Calculated properties

interstitial H at the (101) twin boundary in monoclinic HfO2 (charge state +1, one solute atom per 0.82 nm²) was studied in GGA-PBEsol (remark: not checked against measurements; no finite-size charge correction), where its segregation energy at the most stable site, relative to an interstitial site in bulk HfO2 (negative = favourable) equals -0.12 eV.